{"compound": "trigonal Ni₄In₃Sn₂Sb", "space_group": "P3m1, No. 156", "method": "r2SCAN meta-GGA", "DOS within ~0.2 eV of EF [states/eV per atom]": 0.364}
{"compound": "γ-TiCu", "system": "+0.75% shear strain between [110] and [001]", "method": "r2SCAN meta-GGA", "DOS within ~0.2 eV of EF [states/eV per atom]": 0.582, "average Fermi velocity [10⁵ m/s]": 3.871, "E(ε) − E(0) [meV per atom]": 0.209, "shear stress [GPa]": 0.650}